Simulation summary

r2SCAN+rVV10 gives SnICl [Pnma] a rms displacement along one axis at 0 K (Sn) of 0.051 Å, a rms displacement along one axis at 0 K (I) of 0.047 Å and a rms displacement along one axis at 0 K (Cl) of 0.062 Å.
DFT (r2SCAN) gives AgB2O4 [I-42d] a rms displacement at 298 K (Ag, c) of 0.075 Å, a rms displacement at 298 K (Ag, perpendicular to c) of 0.071 Å, a rms displacement at 298 K (B, c) of 0.063 Å, a rms displacement at 298 K (B, perpendicular to c) of 0.061 Å, a rms displacement at 298 K (O, c) of 0.071 Å and a rms displacement at 298 K (O, perpendicular to c) of 0.066 Å.
DFT (r2SCAN) gives Y4C7 [P2_1/c] (at 600 K) a lattice thermal conductivity (a) of 3.7 W/(m K), a lattice thermal conductivity (b) of 2.9 W/(m K) and a lattice thermal conductivity (c) of 2.8 W/(m K).
PBEsol + SOC gives BiBa2 [I4/mmm] an electron phonon coupling lambda of 0.52, a three lowest branches share of lambda of 42 %, a superconducting temperature of 0.53 K, a superconducting temperature anisotropic of 0.69 K, a superconducting temperature by McMillan's formula of 0.59 K and a superconducting temperature by Allen and Dynes formula of 0.60 K.
DFT (r2SCAN) gives orthorhombic InAgS2 a rms displacement along one axis at 298 K (Ag) of 0.184 Å, a rms displacement along one axis at 298 K (In) of 0.124 Å and a rms displacement along one axis at 298 K (S) of 0.130 Å.
r2SCAN+rVV10 predicts that Ga4Sb3As [P-43m] (remark: may be too low, without LO-TO splitting) has a highest phonon frequency of 245 cm-1.
r2SCAN+rVV10 predicts that Tl4O3 [P21/m] (remark: without LO-TO splitting) has a top optical phonon of 423 cm⁻¹.
PBEsol + SOC gives SrAu5 [P6/mmm] a plasma energy (a) of 4.2 eV and a plasma energy (c) of 6.7 eV.